formula; symmetry; system; method; result
SnGeSi4N8; Pm, #6; -; GFN1-xTB (tight binding); lowest optical phonon at the zone centre (negative if imaginary) 92.82 cm⁻¹
antiperovskite Na3OCl; -; +2% isotropic strain within the (111) plane; DFT (PBEsol); "lowest optical phonon at the zone centre (negative if imaginary) 58.96 cm⁻¹; mean electronic relative permittivity 2.937; long-wavelength refractive index (mean over directions) 1.714"
HfTe2; P-3m1; -4.5% uniaxial strain along [1-100], other dimensions held; PBE+D3(BJ); lowest optical phonon at the zone centre (negative if imaginary) 104.7 cm⁻¹
ordered WSe1.5S0.5; -; sheet; DFT (PBE); lowest optical phonon at the zone centre (negative if imaginary) 101.0 cm⁻¹